DFT results

| Crystal | Symmetry | System | Method | Remark | Surface energy σ [J m-2] |
|---|---|---|---|---|---|
| Nb2CSi | P63/mmc | (11-20) surface, 4.8 Å film | PET-OMAD-S (machine-learned potential) | - | 2.5 |
| (110)-oriented MgZrN2 surface | I41/amd | film 7.9 angstroms in thickness | HISS | doubtful: it includes the strain energy of another functional's geometry | 3.0 |
| (11-20)-oriented CaZnGe surface | P63/mmc | film 8.5 angstroms in thickness | PET-OMat-S (machine-learned potential) | - | 1.0 |
| LaNbPO | P4/nmm | (100) surface, 6.0 Å film | DFT-PBEsol | - | 1.6 |
| (11-20)-oriented HfTi2C2N surface | P3m1 | film 4.7 angstroms in thickness | DFT-HSE06 | doubtful: it includes the strain energy of another functional's geometry | 3.8 |
| (11-20)-oriented BaPtTe surface | P63/mmc | film 9.2 angstroms in thickness | WC | doubtful: it includes the strain energy of another functional's geometry | 0.6 |
| (010)-oriented Ca3Zn surface | Pnma | film 5.0 angstroms in thickness | DFT-HSE06 | doubtful: it includes the strain energy of another functional's geometry | 0.5 |
| (100)-oriented Y2PdGe surface | P21/m | film 10.8 angstroms in thickness | PET-MAD-S 1.6 (machine-learned potential) | - | 1.0 |
| (100)-oriented NiSi surface | Pmmn | film 4.4 angstroms in thickness | DFT-r2SCAN | - | 1.6 |
| CaPt2Ga2 | I4/mmm | (100) surface, 8.2 Å film | DFT-HSE06 | doubtful: it includes the strain energy of another functional's geometry | 1.1 |
| (001)-oriented FeCo6Ni5 surface | Immm | film 10.3 angstroms in thickness | DFT-r2SCAN | - | 2.4 |
| (11-20)-oriented Ru2Co3Ni surface | P3m1 | film 7.8 angstroms in thickness | DFT-r2SCAN | doubtful: it includes the strain energy of another functional's geometry | 2.6 |
| Sc6IrAs2 | P-62m | (10-10) surface, 6.3 Å film | DFT-HSE06 | doubtful: it includes the strain energy of another functional's geometry | 0.9 |
| (110)-oriented LiI surface | Fm-3m | film 8.4 angstroms in thickness | DFT-r2SCAN | - | 0.2 |
| (100)-oriented MgMnCu2S4 surface | I-42m | film 13.3 angstroms in thickness | DFT-r2SCAN | - | 0.8 |
| (110)-oriented PtAg surface | P4/nmm | film 5.9 angstroms in thickness | DFT-r2SCAN | - | 1.6 |